{"compound": "InGaZnO4 in the amorphous state", "system": "O atom (neighbours Ga at 1.89 Å (which has 4 O), Ga at 1.90 Å (5 O), In at 2.08 Å (6 O)), defect-free, quenched sample 2, 1 eV broadening, energy scale calibrated to ZnO's measured peak", "method": "LAK with a full core hole on r2SCAN geometries", "remark": "not checked against measurements; a learned potential made the glass", "O K-edge σ_abs at peak 1 of 3 [Mb]": 1.20, "absolute height of the 2nd of 3 peaks in the oxygen K-edge absorption spectrum [Mb]": 0.55, "O K-edge absorption cross section at the 3rd of 3 peaks [Mb]": 0.84}